crystal	symmetry	functional	result
Ba3InHf2O9	P-3m1	DFT (r2SCAN)	⟨q_Bader⟩(Ba) 1.59 e; ⟨q_Bader⟩(In) 1.98 e; ⟨q_Bader⟩(Hf) 2.67 e; ⟨q_Bader⟩(O) -1.34 e
Ag6AtCl5	C2/m	DFT (r2SCAN)	⟨q_Bader⟩(Ag) 0.56 e; ⟨q_Bader⟩(At) -0.22 e; ⟨q_Bader⟩(Cl) -0.63 e
orthorhombic YTaPd₂Sn₂	Pmn2₁, orthorhombic	DFT (r2SCAN)	⟨q_Bader⟩(Y) 1.70 e; ⟨q_Bader⟩(Ta) 1.37 e; ⟨q_Bader⟩(Pd) -1.36 e; ⟨q_Bader⟩(Sn) -0.17 e
monoclinic Sc₆AsSe₃	P2₁/m, monoclinic	DFT (r2SCAN)	⟨q_Bader⟩(Sc) 1.22 e; ⟨q_Bader⟩(As) -2.12 e; ⟨q_Bader⟩(Se) -1.73 e
Zr2MnGa2	P4/mbm	DFT (r2SCAN)	⟨q_Bader⟩(Zr) 1.34 e; ⟨q_Bader⟩(Mn) 0.01 e; ⟨q_Bader⟩(Ga) -1.35 e
NiInNbSe3	P21/m	DFT (r2SCAN)	⟨q_Bader⟩(Ni) 0.17 e; ⟨q_Bader⟩(In) 0.65 e; ⟨q_Bader⟩(Nb) 1.60 e; ⟨q_Bader⟩(Se) -0.81 e
Rb2NbI6	C2/m	r2SCAN+rVV10	⟨q_Bader⟩(Rb) 0.85 e; ⟨q_Bader⟩(Nb) 1.67 e; ⟨q_Bader⟩(I) -0.56 e
cubic Cs₂TiCl₆	Fm-3m, cubic	r2SCAN+rVV10	⟨q_Bader⟩(Cs) 0.88 e; ⟨q_Bader⟩(Ti) 2.12 e; ⟨q_Bader⟩(Cl) -0.65 e
cubic Y₂Pd₂₁Si₆	Fm-3m, cubic	DFT (r2SCAN)	⟨q_Bader⟩(Y) 1.84 e; ⟨q_Bader⟩(Pd) -0.46 e; ⟨q_Bader⟩(Si) 0.99 e
Rb2InMoF6	Fm-3m	r2SCAN+U	⟨q_Bader⟩(Rb) 0.91 e; ⟨q_Bader⟩(In) 1.00 e; ⟨q_Bader⟩(Mo) 2.12 e; ⟨q_Bader⟩(F) -0.82 e
monoclinic Hf₃Ti₄Sn₂	C2/m, monoclinic	DFT (r2SCAN)	⟨q_Bader⟩(Hf) 0.22 e; ⟨q_Bader⟩(Ti) 0.60 e; ⟨q_Bader⟩(Sn) -1.53 e
cubic NbCo₄Au	F-43m, cubic	DFT (r2SCAN)	⟨q_Bader⟩(Nb) 1.28 e; ⟨q_Bader⟩(Co) -0.12 e; ⟨q_Bader⟩(Au) -0.82 e
TaWIr2	Pmma	DFT (r2SCAN)	⟨q_Bader⟩(Ta) 1.42 e; ⟨q_Bader⟩(W) 0.80 e; ⟨q_Bader⟩(Ir) -1.11 e
orthorhombic Ti₃V₃Pt₂	Pmm2, orthorhombic	DFT (r2SCAN)	⟨q_Bader⟩(Ti) 1.09 e; ⟨q_Bader⟩(V) 0.59 e; ⟨q_Bader⟩(Pt) -2.52 e
orthorhombic CsBiUO₆	Imma, orthorhombic	DFT (r2SCAN)	⟨q_Bader⟩(Cs) 0.92 e; ⟨q_Bader⟩(Bi) 2.65 e; ⟨q_Bader⟩(U) 3.04 e; ⟨q_Bader⟩(O) -1.10 e
rhombohedral Ba₂Pt₆InAs	R-3m, rhombohedral	DFT (r2SCAN)	⟨q_Bader⟩(Ba) 1.40 e; ⟨q_Bader⟩(Pt) -0.61 e; ⟨q_Bader⟩(In) 0.74 e; ⟨q_Bader⟩(As) 0.15 e
cubic NaMgCoH₆	F-43m, cubic	DFT (r2SCAN)	⟨q_Bader⟩(Na) 0.84 e; ⟨q_Bader⟩(Mg) 1.72 e; ⟨q_Bader⟩(Co) 0.20 e; ⟨q_Bader⟩(H) -0.46 e
orthorhombic Ag₅VS₄F₂	Amm2, orthorhombic	DFT (r2SCAN)	⟨q_Bader⟩(Ag) 0.60 e; ⟨q_Bader⟩(V) 1.60 e; ⟨q_Bader⟩(S) -0.77 e; ⟨q_Bader⟩(F) -0.76 e
monoclinic La₃Pd₇Ge₄	C2/m, monoclinic	DFT (r2SCAN)	⟨q_Bader⟩(La) 1.56 e; ⟨q_Bader⟩(Pd) -0.56 e; ⟨q_Bader⟩(Ge) -0.19 e
LaRuSn	C2/m	DFT (r2SCAN)	⟨q_Bader⟩(La) 1.30 e; ⟨q_Bader⟩(Ru) -0.99 e; ⟨q_Bader⟩(Sn) -0.31 e
cubic Pd₇Bi	Fm-3m, cubic	DFT (r2SCAN)	⟨q_Bader⟩(Pd) -0.11 e; ⟨q_Bader⟩(Bi) 0.79 e
orthorhombic Rb₅AuOBr₂	Cmcm, orthorhombic	r2SCAN+rVV10	⟨q_Bader⟩(Rb) 0.79 e; ⟨q_Bader⟩(Au) -0.79 e; ⟨q_Bader⟩(O) -1.49 e; ⟨q_Bader⟩(Br) -0.84 e
monoclinic Hf₂ZrFe₂Pd₂As₄	Pm, monoclinic	DFT (r2SCAN)	⟨q_Bader⟩(Hf) 1.68 e; ⟨q_Bader⟩(Zr) 1.58 e; ⟨q_Bader⟩(Fe) 0.12 e; ⟨q_Bader⟩(Pd) -0.52 e; ⟨q_Bader⟩(As) -1.04 e
CeNi4Cd	F-43m	DFT (r2SCAN)	⟨q_Bader⟩(Ce) 1.32 e; ⟨q_Bader⟩(Ni) -0.36 e; ⟨q_Bader⟩(Cd) 0.11 e